Computed values

| compound | case | theory | remark | result |
|---|---|---|---|---|
| the reaction AlCl2F* → AlCl2* + F* on Al/Co-terminated CoAl(110) | - | rev-vdW-DF2 | this method missed its lab check; no saddle was found on the path; the top lies below the separated reactants or products | maximum energy along the proposed reaction path, relative to the adsorbed reactant 0.60 eV; apparent barrier along the proposed path, referenced to the gas-phase reactant -1.44 eV |
| the reaction Ni(iPr-amd)2* → Ni(iPr-amd)* + iPr-amd* on Al/Ni-terminated NiAl(110) precovered with 0.6 iPr-amd per nm² | 1.64 nm² cell, iPr-amd: N,N'-diisopropylacetamidinate | rev-vdW-DF2 | this method missed its lab check on clean surfaces' barriers; the barrier may be far too high, as the top wasn't joined to the reactant; no saddle, as the path falls straight to the products | maximum energy along the proposed reaction path, relative to the adsorbed reactant 0.29 eV |
| SiH₄* → SiH₃* + H* on Mo(110) already carrying 1.7 × 10¹⁴ (CH₃)₃CN/cm² | 1.75 nm² cell | rev-vdW-DF2 | this method missed its lab check on clean surfaces' barriers; an adsorbed state may be short-lived; it may split as it lands; no saddle was found on the path | maximum energy along the proposed reaction path, relative to the adsorbed reactant 0.00 eV |
| cleavage of bromine from surface-bound SiHBr₂, with SiHBr and Br both staying adsorbed, on NbSi₂(101̄2) terminated by silicon | - | r²SCAN+rVV10//rev-vdW-DF2 | the same calculation in rev-vdW-DF2 missed its lab check; no saddle, as the path falls straight to the products; the top lies below the separated reactants or products | maximum energy along the proposed reaction path, relative to the adsorbed reactant -0.07 eV |
| adsorbed-state dissociation Co(CH₃N(CH₂)CH₂CH₂N(CH₃)CH₃)Cl₂* → CoCl₂* + CH₃N(CH₂)CH₂CH₂N(CH₃)CH₃* on CoSi(100) terminated by both Co and Si | - | RPBE//rev-vdW-DF2 | no saddle, as the path falls straight to the products; the top lies below the separated reactants or products | maximum energy along the proposed reaction path, relative to the adsorbed reactant -0.26 eV |
| NiI₂* → NiI* + I* step on the Ni-terminated δ-Ni₂Si(100) slab (axes b < a < c) | - | r²SCAN+rVV10//rev-vdW-DF2 | the same calculation in rev-vdW-DF2 missed its lab check; no saddle, as the path falls straight to the products; the top lies below the separated reactants or products | maximum energy along the proposed reaction path, relative to the adsorbed reactant -0.15 eV |
| the reaction O2* → 2 O* on Ru(0001) precovered with 2.9 C2H5 per nm² | 1.02 nm² cell | optB88-vdW//rev-vdW-DF2 | the same calculation in rev-vdW-DF2 missed its lab check on clean surfaces' barriers; an adsorbed state may be short-lived; it may split as it lands; the layer rearranges into a higher form than its reference, and a lower one may exist; the search may have missed a lower arrangement of the layer; no saddle, as the path falls straight to the products | maximum energy along the proposed reaction path, relative to the adsorbed reactant 0.05 eV |
| the reaction SiClN(CH3)2* → SiN(CH3)2* + Cl* on Si-terminated MnP-type RhSi(011) (axes b < a < c) | - | RPBE//rev-vdW-DF2 | no saddle, as the path falls straight to the products; the top lies below the separated reactants or products | maximum energy along the proposed reaction path, relative to the adsorbed reactant 0.09 eV |
| the reaction MoH(Cp)* → MoH* + (Cp)* on Si-terminated tetragonal MoSi2(112) | - | r²SCAN+rVV10//rev-vdW-DF2 | the same calculation in rev-vdW-DF2 missed its lab check; no saddle, and the path may rise further | maximum energy along the proposed reaction path, relative to the adsorbed reactant 1.79 eV |
| the reaction AlCpCl* → AlCl* + (Cp)* on Al-terminated θ-CuAl2(001) | - | rev-vdW-DF2 | this method missed its lab check; no saddle was found on the path | maximum energy along the proposed reaction path, relative to the adsorbed reactant 0.20 eV |
| elementary step Ti(NH₃)I₄* → TiI₄* + NH₃* on TiN(100) with mixed N/Ti termination | - | r²SCAN+rVV10//rev-vdW-DF2 | the same calculation in rev-vdW-DF2 missed its lab check; no saddle, and the path may rise further; the top lies below the separated reactants or products | maximum energy along the proposed reaction path, relative to the adsorbed reactant 0.79 eV |
| bond cleavage in Mo(NH₂)I₄* yielding Mo(NH₂)I₃* and I* on the Mo/N-terminated (001) facet of β-phase Mo₂N | - | r²SCAN+rVV10//rev-vdW-DF2 | the same calculation in rev-vdW-DF2 missed its lab check; may include the slab's own magnetism; no saddle, as the path falls straight to the products; the top lies below the separated reactants or products | maximum energy along the proposed reaction path, relative to the adsorbed reactant -0.20 eV |
| Co(cyclo[CCHCHCHCH])* → Co* + cyclo[CCHCHCHCH]* on Si-terminated CoSi₂(111) | - | rev-vdW-DF2 | this method missed its lab check; no saddle was found on the path | maximum energy along the proposed reaction path, relative to the adsorbed reactant 1.01 eV |
| the reaction AlClI2* → AlI2* + Cl* on Al-terminated Al3Ta(110) | - | rev-vdW-DF2 | this method missed its lab check; no saddle was found on the path; the top lies below the separated reactants or products | maximum energy along the proposed reaction path, relative to the adsorbed reactant 0.34 eV; apparent barrier along the proposed path, referenced to the gas-phase reactant -2.24 eV |
| W(C₂H₅)F₄(a) → W(C₂H₅)F₃(a) + F(a) on the W(110) facet | - | rev-vdW-DF2 | this method missed its lab check; no saddle, as the path falls straight to the products | maximum energy along the proposed reaction path, relative to the adsorbed reactant 0.04 eV |
| reaction TaCp(CO)3* → Ta(CO)3* + (Cp)* on Si-terminated TaSi2(10-12) | - | rev-vdW-DF2 | this method missed its lab check; the surface itself rearranges; the barrier may be far too high, as the path may not begin at the reactant's lowest pose; no saddle was found on the path | maximum energy along the proposed reaction path, relative to the adsorbed reactant 1.61 eV |